Calculated properties

* anti-CdI2-type dititanium oxide (10-10) (No. 164), 12.9-Å-thick slab: SevenNet-l3i5 (machine-learned potential) surface energy γ 1.5 J m-2
* MoWGe2Si2 (010) (No. 65), 4.0-Å-thick slab: DFT-PBE average nearest-neighbor distance 2.562 Å, distance between the top and bottom atomic planes of the slab 2.711 Å, smallest interatomic separation 2.389 Å
* Sn2CGe (11-20) (No. 160), 3.9-Å-thick slab: DFT-PBEsol conduction band minimum below the vacuum level 4.1 eV
* MoGe2 (molybdenum digermanide) (No. 62), (100) slab, 12.6-Å-thick slab: DFT-PBEsol average DOS within approximately ±0.2 eV of the Fermi level 0.485 states/eV per atom
* TiTa2C3 (010) (No. 71), 8.9-Å-thick slab: DFT-PBE surface energy γ 1.5 J m-2
* ordered Ga0.8Al0.2Bi (100) (No. 44), 9.0-Å-thick slab: DFT-PBEsol calculated Eg^dir 0.281 eV
* ordered MoS1.5Te0.5 (No. 156), neutral Mo vacancy (next to 3 S and 3 Te), simulation box of 24 atoms: PBE+D3(BJ) (remark: doubtful: the moment doesn't fit the electron count, so bands are partly filled on this k-mesh) total spin moment ms of the cell 0.682 μ_B, largest local spin magnetic moment μ_spin 0.088 μ_B
* NbWSn2S8 (Cm): PBE+D3(BJ) cell volume per atom 20 A^3/atom